γ-H₄NBr by HSE06+D3 (remark: without LO-TO splitting) => top zone-centre optical mode 3298 cm⁻¹; vs experiment: H4NBr (phase II, disordered cubic (CsCl type), P-43m): highest zone-centre phonon 3135 cm⁻¹ (single crystal, 300 K, F2 N-H stretch (nu3), highest Raman-active fundamental, Raman scattering)
TaTiSi in P4/nmm by PBEsol (remark: without LO-TO splitting) => top zone-centre optical mode 390 cm⁻¹
GaPtTi in P6₃/mmc by PBEsol (remark: without LO-TO splitting) => top zone-centre optical mode 293 cm⁻¹
InSc₂YN in P4/mmm, +0.75% uniaxial deformation along [110] by PBEsol (remark: without LO-TO splitting) => top zone-centre optical mode 484 cm⁻¹